Calculated properties

crystal	space group	case	theory	remark	substitution energy [eV]
Zn2Cd3S3Te2	Cm	gallium dopant on a cadmium site (GaCd) (site 3 of 3), 1/9 substitution	HSE06	doubtful: it includes the strain energy of another functional's geometry	1.30